With harmonic transition-state theory on RPBE//rev-vdW-DF2, we obtain for *SiH3N(C(CH3)(NCH3))(CH3) → *Me-amd + *SiH3 on NiSi2(111) (Si-term.) (Me-amd: N,N'-dimethylacetamidinate) (remark: it probably has a faster way to split) a base-10 logarithm of the per-site reverse rate constant in s⁻¹ at 300 °C and unit coverages of -0.6 and a log10 of the reaction probability per gas-surface collision at 300 °C of -14.0.
With harmonic transition-state theory on RPBE//rev-vdW-DF2, we obtain for Mo(N(CH3)2)4* → Mo(CH3NCH2)(N(CH3)2)3* + H* on Si-precovered Mo(110) (14.3 Si/nm²) (in-plane cell area 1.75 nm²) (remark: an adsorbed state may be short-lived; the surface itself rearranges) a base-10 logarithm of the per-site reverse rate constant in s⁻¹ at 300 °C and unit coverages of 12.5.